Calculated properties

PBE run on GaAl4As5 in #44, (100) surface plane, 8.0 Å thick (remark: doubtful: it includes the strain energy of another functional's geometry) finished: surface energy = 0.73 J/m²
PBEsol run on MnPtGa in P63/mmc, neutral Ga vacancy, 36-atom cell finished: density of states within about 0.4 eV of the Fermi level = 0.600 states/eV per atom, spin polarisation near the Fermi level = -23.56 %, largest spin moment on one atom = 3.361 μB
PBE run on K2S3 in #36, (100) surface plane, 7.3 Å thick finished: surface energy = 0.21 J/m²
PBE run on ScGaN2 in #156, (11-20) surface plane, 8.5 Å thick finished: electron affinity = 2.58 eV
rev-vdW-DF2 run on Pb3SiC2 in #156, 2D form, number of layers: 1 (remark: doubtful) finished: density of states within about 0.2 eV of the Fermi level = 0.274 states/eV per atom
PBE run on PbHfS3 in Pnma, (010) surface, 3.8 Å film finished: ionization potential = 6.41 eV
PBEsol run on Sc3InAl2Sb6 in #99, neutral Al-on-In antisite (AlIn), simulation box of 48 atoms finished: density of states within about 0.4 eV of the Fermi level = 0.436 states/eV per atom
PBEsol run on L10 PdAu in #123, (110) surface plane, 12.0 Å thick finished: surface energy = 1.58 J/m²
PBE run on Ti3HfCN3 in #123, neutral N vacancy defect (VN) (next to 6 Ti), 32-site supercell, all Δμ = 0 relative to the elemental phases finished: formation energy = 2.04 eV
PET-OMAD-S (machine-learned potential) run on In2Al2GaAs4Sb in Cm finished: formation energy = -0.25 eV per atom
HSE06@PBE run on CsO3Cl in #31, (100) surface plane, 13.1 Å thick finished: theoretical smallest direct gap = 6.777 eV
LDA run on In3AlGa2N6 in #157 finished: theoretical band gap = 0.69 eV
PBEsol run on MoGeSi in #107 finished: lattice constant a = 3.243 Å, lattice constant c = 8.006 Å, density = 7.755 g/cm³, mean distance to the nearest neighbour = 2.616 Å, shortest distance between two atoms = 2.614 Å
r2SCAN run on cubic AlP finished: volume = 20.5 Å³ per atom
PBE+D3(BJ) run on Bi3SbTe6 in #6 finished: volume = 33.2 Å³ per atom
r2SCAN run on Cu3TaSeS3 in #160 finished: hole mass (harmonic mean over directions) = 0.757 m_e, energy of mixing from Cu3TaS4 and Cu3TaSe4 in the P-43m structure = -2.563 meV/atom
MEAM (force field) run on FeCoMn2 in F-43m, (110) surface, 4.0 Å film finished: surface energy = 1.81 J/m²
PBEsol run on Pd4Se in #114 finished: lattice constant a = 5.223 Å, lattice constant c = 5.639 Å, density = 10.89 g/cm³, mean distance to the nearest neighbour = 2.455 Å, shortest distance between two atoms = 2.455 Å [lab value: a = 5.232, c = 5.647 Å (tetragonal), density 10.74 g/cm³ (pycnometry)]
PBE run on ZrNiGe2 in Pmn21, (100) surface, 7.9 Å film finished: mean distance to the nearest neighbour = 2.500 Å, distance between the film's outermost nuclei = 6.169 Å, shortest distance between two atoms = 2.342 Å
HSE06 run on RbNiCl3 in #194, neutral Rb vacancy defect (VRb), simulation box of 30 atoms finished: theoretical widest gap near the Fermi level = 3.320 eV, theoretical gap between filled and empty levels = 0.082 eV, net spin moment of the cell = 11 μB, largest spin moment on one atom = 1.563 μB
PBEsol run on β-brass (CuZn), (110) surface plane, 10.3 Å thick finished: mean distance to the nearest neighbour = 2.499 Å, distance between the film's outermost nuclei = 8.463 Å, shortest distance between two atoms = 2.473 Å
RPBE run on CaO, (001) film, about 14 Å thick, with Sr for the outermost Ca finished: ionization potential = 2.76 eV
rVV10 run on MgSn2GeO4 in Pm, neutral O vacancy (next to 1 Ge, 2 Mg and 1 Sn), 32-atom cell finished: mean outward shift of the defect site's first shell of neighbours = 0.056 Å, largest shift of a host atom = 0.228 Å
PBEsol run on CsCl-type ScAg, (110) surface plane, 9.6 Å thick finished: mean distance to the nearest neighbour = 2.828 Å, distance between the film's outermost nuclei = 7.236 Å, shortest distance between two atoms = 2.806 Å
LDA run on Si2CGe in #160, neutral C-on-Si antisite (CSi) (3-fold site), simulation box of 28 atoms finished: density of states within about 0.4 eV of the Fermi level = 0.193 states/eV per atom
PBE run on BaSrHf2O6 in #225 finished: bulk modulus = 161 GPa
PBEsol run on BiSb3Se4Te2, I substituting for Se (site 4 of 4) in a sheet, 1 in 8 (remark: doubtful) finished: net spin moment of the cell = 0.277 μB, largest spin moment on one atom = 0.015 μB
PBE run on BaCd2Sb2 in P-3m1, neutral Sb vacancy, 30-atom cell finished: density of states within about 0.4 eV of the Fermi level = 0.135 states/eV per atom
PET-OMat-S+D3(BJ) (machine-learned potential) run on In2GaSb3 in I-4m2 finished: volume = 32.9 Å³ per atom
LDA run on WMo in #67, (110) surface plane, 6.4 Å thick finished: work function = 4.66 eV
PBE run on SnS2 in #122 finished: lattice constant a = 6.108 Å, lattice constant c = 9.874 Å, density = 3.296 g/cm³, mean distance to the nearest neighbour = 2.435 Å, shortest distance between two atoms = 2.435 Å [lab value: SnS2 (berndtite, P-3m1): density 4.5 g/cm³ (synthetic)]
r2SCAN run on MgHgSeTe in #160, (11-20) surface plane, 8.9 Å thick finished: electron affinity = 4.11 eV